{"compound": "Y2Rh3Ge", "space_group": "R-3m", "system": "(01-12) surface, ending in half a plane of RhGe over Y", "method": "DFT (r2SCAN)", "work function Φ [eV]": 3.7}
{"compound": "GeLaSc(101) surface", "space_group": "I4/mmm", "system": "top layer half a plane of Sc, then La", "method": "DFT (r2SCAN)", "work function Φ [eV]": 2.7}
{"compound": "YMnRuSi2", "space_group": "I-4m2", "system": "(001) surface, ending in half a plane of Y over Si", "method": "DFT (r2SCAN)", "work function Φ [eV]": 2.9}
{"compound": "LaIn2", "space_group": "Imma", "system": "(101) surface, ending in La over 2 In", "method": "DFT (r2SCAN)", "work function Φ [eV]": 2.9}
{"compound": "Co2Ge2La(001) surface", "space_group": "I4/mmm", "system": "top layer Ge, then 2 Co", "method": "DFT (r2SCAN)", "work function Φ [eV]": 4.9}
{"compound": "Heusler Co2MnGa", "space_group": "Fm-3m", "system": "(111) surface, ending in Co over Ga", "method": "DFT (r2SCAN)", "work function Φ [eV]": 4.1}
{"compound": "MoAl5", "space_group": "P321", "system": "(10-11) surface, ending in 3 Al (out of 7 Al) over half a plane of Al, Al (out of Mo2Al3), 2 Al (out of 6 Al), half a plane of Al, Al (out of MoAl), MoAl (out of MoAl2), MoAl, 2 Al (out of 5 Al), Al, Al (out of MoAl), MoAl (out of MoAl2), MoAl, half a plane of Al, 5 Al (out of 6 Al), Al, Mo2Al2 (out of Mo2Al3), half a plane of Al, 6 Al (out of 7 Al) and 2 Al", "method": "DFT (r2SCAN)", "work function Φ [eV]": 4.2}
{"compound": "GeY2Zn3(010) surface", "space_group": "Fmmm", "system": "top layer YZnGe, then YZn2", "method": "DFT (r2SCAN)", "work function Φ [eV]": 4.1}